InAl6Sb7 in R3m, Hg substituting for In, 1 in 4 by r2SCAN+D3(BJ)-ATM → energy of substitution 0.89 eV
palladium triphosphide in Im-3, cubic, substitutional Se on the P site (SeP), 1 out of 24 by LDA (remark: doubtful: it includes the strain energy of another functional's geometry) → energy of substitution 0.84 eV
Hf5CuSb3 in P63/mcm, hexagonal, substitutional Bi on the Sb site (BiSb), 1 out of 12 by HSE → energy of substitution 1.00 eV
RbNaS in P4/nmm, Cd substituting for Na, 1 in 8 by PET-OMat-S (machine-learned potential) → energy of substitution 1.71 eV